Calculated properties

TiIrCoCu (space group F-43m, cubic)
functional: GGA-PBEsol
remark: doubtful
spin polarization P close to the Fermi level: -43.59 %

Ba2DyBiO6 (space group Fm-3m), at 6 GPa
functional: r²SCAN
spin polarization P close to the Fermi level: -97.50 %
largest local magnetic moment (spin contribution): 4.942 μ_B